We ran r2SCAN on Ba₃Ga₂N₄ (Pnna, No. 52) and found that its highest LO frequency of the IR-active modes is 611 cm^-1.
When Sc₂(SeO₃)₃·3H₂O (R3c, No. 161) is calculated with r2SCAN, the highest LO frequency of the IR-active modes is 3654 cm^-1.
When SiB3 (Imma) is calculated with r2SCAN, the highest LO frequency of the IR-active modes is 1080 cm^-1.
We ran r2SCAN+rVV10 and HSE06 on Fe(SCN)₂ (C2/m, No. 12) and found that its highest LO frequency of the IR-active modes is 2183 cm^-1.
When RbLaO₂ (R-3m, No. 166) is calculated with r2SCAN, the highest LO frequency of the IR-active modes is 474 cm^-1.
We ran r2SCAN on La₃UO₆Cl₃ (P6₃/m, No. 176) and found that its highest LO frequency of the IR-active modes is 589 cm^-1.
When SrIr₂P₂ (P3₂21, No. 154) is calculated with r2SCAN, the highest LO frequency of the IR-active modes is 492 cm^-1.
We ran r2SCAN on SrYF₅ (C2/c, No. 15) and found that its highest LO frequency of the IR-active modes is 512 cm^-1.
When Sr2Zn(BO3)2 (C2/m) is calculated with r2SCAN, the highest LO frequency of the IR-active modes is 1387 cm^-1.
We ran r2SCAN on BaBiO₂I (Cmcm, No. 63) and found that its highest LO frequency of the IR-active modes is 551 cm^-1.
When Al2SiO4F2 (Pnma) is calculated with r2SCAN, the highest LO frequency of the IR-active modes is 1052 cm^-1.
When Ho(CH3ON)2(HCO2)3 (C2) is calculated with r2SCAN, the highest LO frequency of the IR-active modes is 3560 cm^-1.
When InAl(BO₃)₂ (R-3, No. 148) is calculated with r2SCAN, the highest LO frequency of the IR-active modes is 1421 cm^-1.
We ran r2SCAN on Cu2C5NH4SBr (Pc) and found that its highest LO frequency of the IR-active modes is 3186 cm^-1.
We ran r2SCAN and PBEsol+U on CrO(SeO4) (P-1) and found that its highest LO frequency of the IR-active modes is 937 cm^-1.
We ran r2SCAN on YMgAlS₄ (Imma, No. 74) and found that its highest LO frequency of the IR-active modes is 457 cm^-1.